Calculated properties

| Compound | Symmetry | Functional | Remark | Result |
|---|---|---|---|---|
| monoclinic yttrium iron gallium oxide (YFe₃Ga₄O₁₂) | C2 | PBE+U | - | net moment 0.2 μB/atom |
| Be2GaN2Cl | P-6m2 | RPBE | doubtful | hole mass (harmonic mean over directions) 0.791 m_e |